According to DFT-r2SCAN, the (001) facet of CoCr [Pmma] (film 4.3 angstroms in thickness) has an E<sub>vac</sub> − E<sub>F</sub> of 4.63 eV. At the TPSS level, BaPdO3 [P63mc] (remark: doubtful) shows a hole effective mass m<sub>h</sub>* harmonically averaged over directions of 3.186 mₑ.